Computed values

Formula; Symmetry; Case; Method; Remark; Result
aqueous-phase Cl2 oxidation of the SiH2(SiH3)-SiH3 cluster model of Si at its Si-Si bond; -; +3 explicit H2O, 1 M etchant, 1-step oxidation; ωB97M-V/SMD//B3LYP-D4; this method missed its lab check; "gas-phase electronic contribution to ΔG‡ at 25 °C 45.3 kJ/mol; solvation contribution to the Gibbs free energy of activation (implicit solvent, 25 °C) 1.2 kJ/mol; zero-point correction to the Gibbs free energy barrier at 25 °C 5.6 kJ/mol; thermal enthalpy contribution to the Gibbs free energy of activation at 25 °C 1.8 kJ/mol; entropic component of the activation free energy (−TΔS, 25 °C) 47.7 kJ/mol"
oxygen vacancy (V_O) in amorphous indium gallium zinc oxide with In:Ga:Zn = 1:3:6; -; -; HSE06; "a learned potential made the glass; not checked against measurements"; σ(E_m) for long-range migration from the deepest site, over samples, q = +2 0.32 eV
subsurface interstitial O under the Ru(0001) surface; -; the most weakly bound atom of an adsorbed layer of 5.2 O atoms/nm² (3 per cell), with the others left on the surface, most stable site 2.15 to 4.3 Å deep; rev-vdW-DF2; -; "maximum host displacement Δr_max due to all O atoms in the cell 0.45 angstrom; host-lattice strain energy per cell due to all O atoms 2.47 eV"
Ir; Fm-3m; free-standing 1.33 nm thick (111) film, 6 atomic layers, 300 K, current along [10-1]; RPBE on rescaled r2SCAN geometries; not checked against measurements; "ballistic conductance per unit width for a Fermi level shift of -0.2 eV 31.6 G₀/nm; ballistic conductance per unit width for a Fermi level shift of -0.1 eV 31.3 G₀/nm; ballistic conductance per unit width for a Fermi level shift of +0.1 eV 31.3 G₀/nm; ballistic conductance per unit width for a Fermi level shift of +0.2 eV 29.0 G₀/nm"
wurtzite ZnO; P63mc; As on O's site, with the pure elements as reservoirs; HSE06; not checked against measurements; "defect formation energy at mid-gap 5.79 eV; defect charge state q (E_F at midgap) 1 e; formation energy at the VBM for charge state +3 2.21 eV; formation energy at the VBM for charge state +1 4.52 eV; formation energy at the VBM for charge state 0 5.84 eV; formation energy at the VBM for charge state -1 7.76 eV"
an O vacancy holding two H in amorphous In-Ga-Zn oxide (In:Ga:Zn = 2:1:1); -; Fermi level at the conduction band minimum, against ½O2 and ½H2; HISS; "a learned potential made the glass; not checked against measurements"; "standard deviation of the formation energy over sites, charge state +2 0.69 eV; standard deviation of the formation energy over sites, charge state 0 0.43 eV"
hydrogen abstraction from HCOOH* by acac*, yielding HCOO* and Hacac*, on Cu(111); -; Hacac: acetylacetone (enol), acac: acetylacetonate; rev-vdW-DF2; not checked against measurements; reaction energy for separately adsorbed reactants and products -0.46 eV
gaseous Pt(cyclo[C(CH2)CHCHCHCH])(CH3)3; -; -; ωB97X-D3(BJ); -; dipole moment 1.18 D
(0001) facet of LaF3; -; reaction La* + 3 F* + 3 Si(CH3)3(OCH3)(g) → La vacancy + La(OCH3)3(g) + 3 SiF(CH3)3(g) at a top La atom (originally bonded to 9 F), cell area 1.33 nm²; HSE06-D3(BJ)//r2SCAN+rVV10; r2SCAN+rVV10 missed its lab check on which materials etch; overall reaction energy, normalized per atom removed 6.21 eV
gaseous Ni(C8H16N3S2)2 (C8H16N3S2 has SMILES CCN(CC)C([S-])=NC(=S)N(C)C); -; from the crystal with space group P21/c, 2 formula units per primitive cell; r2SCAN on an unrelaxed geometry taken from a crystal; -; energy of the S = 1 state relative to the S = 0 state 104 kJ/mol
loss of Br from Al(N(CH3)2)3Br* to form Al(N(CH3)2)3* + Br* on the Al3Sc(111) facet with a mixed aluminum–scandium top layer; -; -; r2SCAN+rVV10//rev-vdW-DF2; the same calculation in rev-vdW-DF2 missed its lab check; energy barrier for the surface reaction from the adsorbed initial state 0.59 eV
tetragonal (P42/nmc) HfO2 with Ca on 6.25% of the cation sites and compensating vacancies on 3.12% of the O sites; -; clamped to the polar phase's (111) plane at +2% biaxial strain, in its own lowest orientation, one quasi-random Hf30Ca2O62 cell; r2SCAN+rVV10; the tetragonal cell is distorted, and is tetragonal only on average; "density 9.909 g/cm³; effective IR-active phonon frequency 205 cm^-1"
the gas-phase reaction VBr4 + NH3 → VBr3(NH2) + HBr; -; -; transition-state theory on ωB97M(2)//ωB97M-V; "not checked against measurements; the barrier from the reactants' complex may be much higher"; "common logarithm of the pseudo-unimolecular rate constant in s⁻¹ at 200 °C with the co-reactant at 100 Pa -6.4; common logarithm of the pseudo-unimolecular rate constant in s⁻¹ at 300 °C with the co-reactant at 100 Pa -4.8; common logarithm of the pseudo-unimolecular rate constant in s⁻¹ at 400 °C with the co-reactant at 100 Pa -3.6"
α-cristobalite SiO2(101) with 4.9 single silanols per nm²; -; "etch step (*O)2HfF2 + HCl(g) → (*O)HfClF2···*OH (HCl adding across the Hf-O back bond; once the site has reacted with 1 HF; Hf in place of the reacting Si atom; the site also has a dative bond to *OH), 1.63 nm² cell"; r2SCAN+rVV10; charges from the smooth valence density; "net charge of the gas-derived atoms at the transition state from Bader analysis -0.04 e; sum of the Bader charges of the atoms from the gas phase (products adsorbed) 0.01 e"
4H-SiC(0001) with 1 ML of H atop the surface Si atoms; -; band of the Si-H stretch of SiH bonded to three C (5 modes per cell) at the reacting site before the step Si-H* + HfCl4 → Si-HfCl3* + HCl, simulation cell of 1.0 nm²; r2SCAN+rVV10; not checked against measurements; I_IR per cell (E ⊥ surface) 82 km/mol
silicon (100)-(2×1) with a single hydrogen on each dimer atom; -; etch step (*Si)2(*SiH)SiH + HF(g) + HF(g) → (*Si)2(*SiH)SiF + HF(g) + H2(g) (HF replacing H, with a second HF as the proton's relay), cell area 1.18 nm²; r2SCAN+rVV10; -; lower-bound estimate of the imaginary harmonic frequency at the transition state 909 cm^-1